First-principles data

With DFT-HSE06, we obtain for the La 3d5/2 core level of cubic LaAlO3 (space group Pm-3m) a binding energy from the valence band top of 827.49 eV.
With DFT-HSE06, we obtain for the Fe 2p3/2 core level of BaFe₂S₃ (space group Pm) a binding energy from the valence band top of 705.26 eV.